First-principles data

DFT (PBEsol) gives B₂Al₄As₅P (space group P3m1) an incompressibility of 85 GPa. MACE-MPA-0 (machine-learned potential) gives ScNiC2 (space group Amm2) an incompressibility of 164 GPa. HSE06 hybrid DFT gives Ta4Nb2C3 (space group P3m1) an incompressibility of 270 GPa. HSE06 hybrid DFT gives CsCuF₆ (space group R3̄) an incompressibility of 10 GPa.